Simulation summary

compound & space group & case & theory & density of states within about 0.2 eV of the Fermi level [states/eV per atom] \\
\hline
GaAlNAs & P-4m2 & on the lattice of GaAlNP & DFT-HSE06 & 0.068 \\